Simulation summary

## InGaAl4As6 (indium gallium aluminum arsenide) (Pm), boron at the aluminum position (site 2 of 4), 1 in 16
r²SCAN results
substitution energy: 2.28 eV

## orthorhombic CePtZn (Pnma, orthorhombic)
PET-OMat-S (machine-learned potential) results
lowest Γ-point phonon frequency excluding acoustic modes (imaginary reported as negative): 49.56 1/cm